DFT results

## substitutional carbon (C_O) near the interface in an amorphous HfO2-on-In2O3 stack, both layers amorphous, 6.4 Å into the amorphous In2O3 from interface 1
DFT-HSE06 results
remark: one site in one model; one charge is only metastable; the glass itself may hold the carrier; includes a wider rearrangement of the stack; a lower state of another sort isn't counted; an unsure charge correction; this method missed its lab check
E(+6/+4) − E_V, with E_V of amorphous In2O3: 2.85 eV